Simulation summary

| formula | system | theory | Q_Bader of Cu (ground state) [e] |
|---|---|---|---|
| clean Cu(111) surface | surface Cu atom (bonded to 9 Cu, and to Mo of the adsorbate; 0.2 Å below the adsorbate-free surface's top heavy atom) beside intact adsorbed MoCl5, adsorbate coverage of 1.14 per nm² | r²SCAN on r²SCAN+rVV10 geometries | -0.10 |